r²SCAN ΔSCF run on amorphous ZrO2 between Pt(111) electrodes, mean line of the regular Zr atoms 3 to 5.5 Å from the metal in the amorphous ZrO2 in a stack (remark: one small model of the interface; the oxide's binding energies are probably too high) finished: difference of the Zr 3d binding energy from that of gaseous ZrF4 (the solid's counted from the Fermi level, and the gas's from the vacuum level) = -9.74 eV
PBEsol ΔSCF on r²SCAN geometries run on amorphous ZrO2 sandwiched between TiN(001) electrodes with 5.2 additional O atoms/nm², Zr atom (bonded to 7 O at 1.99 to 2.79 Å; bonded to the added O; 3.6 Å into the amorphous ZrO2 from the electrode's outer plane) at interstitial O (1.7 Å into the amorphous ZrO2 from the electrode's outer plane) in a stack (remark: atoms' shifts narrowly missed their lab check; one small model of the interface; includes a wider rearrangement of the stack; atoms move off their sites; the oxide's binding energies are probably too high) finished: difference of the Zr 3d binding energy from that of gaseous ZrF4 (the solid's counted from the Fermi level, and the gas's from the vacuum level) = -9.62 eV